First-principles data

crystal  case  theory  remark  Bader charge of the attacked Sn [e]  Bader charge of the leaving O [e]
SnO2 in non-crystalline form  reaction Sn-O + HF → Sn-F + H-O of one molecule with one Sn-O bond, single representative site, r(Sn–O) = 2.02 Å, 6 O on the target Sn, 3 Sn on the leaving O, angles to the bond 123°/139°, before the molecule is introduced  r2SCAN+rVV10  a learned potential made the glass  2.55  -1.26